First-principles data

CrFeAs2 [No. 26] by SCAN => maximum local spin moment 2.507 μB
LiCr3Co2O8 [No. 160] by PBE+U => maximum local spin moment 2.850 μB
Li5Ni2O2F5 [I4/mmm] by DFT-r2SCAN => maximum local spin moment 1.610 μB
Pb2FeTeO6 [No. 225] by WC => maximum local spin moment 3.508 μB
Cu2FeSiTe4 [Fmm2], -1.6% biaxial strain in the (001) plane by PBE+U => maximum local spin moment 3.519 μB
nickel oxide (NiO) [No. 166] by DFT-HSE06 => maximum local spin moment 1.643 μB; vs lab value: ordered moment = 2 μB (rhombohedral, for Ni, neutron diffraction)
CuZrWO6 [No. 102] by DFT-PBE => maximum local spin moment 0.718 μB
K2ReCl3Br3 [No. 160] by DFT (LDA) => maximum local spin moment 2.100 μB